monoclinic HfO2, titanium–carbon defect pair (Ti_Hf–C_O), charge +1, spin 1/2, on the O site with 3 Hf at a mean 2.08 Å, about C1 symmetry, nucleus: Hf with 6 O at 2.03 to 2.24 Å and 1 C at 2.68 Å, 2.68 Å from the atom with the most spin by DD-PBE0 on HSE06 geometries (remark: this charge is never the stable one) => Voronoi atomic spin population ρ 0.016 electrons